First-principles data

We ran r²SCAN+rVV10 on Li2HgSc2Te5 in R3m and found that its atomic volume is 27 Å^3/atom.
We ran r²SCAN+rVV10 on orthorhombic PbZrF6 (lead hexafluorozirconate) in Cmme, No. 67 and found that its enthalpy of formation is -3.6 eV per atom.
We ran r²SCAN+U on rhombohedral Ni2BaF7 in R-3m, No. 166 and found that its density is 4.67 g/cm^3 and its formation energy with respect to competing phases is 52 meV atom⁻¹.
When chalcopyrite copper aluminum selenide is calculated with hybrid DFT (HSE06), the calculated Eg is 2.3 eV. In the lab, it shows a band gap of 2.67 eV (chalcopyrite, 298 K).
We ran DFT (r2SCAN) on monoclinic GaO (gallium(II) oxide) in C2/m, No. 12 and found that its atomic volume is 13 Å^3/atom.
When Y4Mn3I in I4/mmm is calculated with DFT (PBE), the atomic volume is 24 Å^3/atom.
When LiCu2PS4 in Pc is calculated with hybrid DFT (HSE06), the calculated smallest direct band-gap energy Eg,dir is 2.83 eV.
When LaCuS2 in P21/c is calculated with DFT (PBE), the net magnetic moment μ is 0.0 Bohr magnetons per atom.